First-principles data

## Mg2InHf3Ir6 (Immm)
r2SCAN results
DOS within ~0.4 eV of E_F: 0.244 states/eV per atom

## Na₂SbO₃F (I4mm)
PBEsol+D3 results
V/N: 13.5 Å^3/atom

## ScCa₂BiO₆ (R3), [0001]–[112̄0] shear strain: +1.12%
r2SCAN results
mean nearest-neighbour (NN) spacing: 2.121 Å
smallest first-neighbour distance of calcium: 2.323 Å
longest Ca–neighbour distance in the first coordination sphere: 2.493 Å

## IrPtCu2 (P4mm)
PET-OMat-S (machine-learned potential) results
remark: without LO-TO splitting
maximum zone-center phonon frequency (no LO-TO splitting): 233 cm-1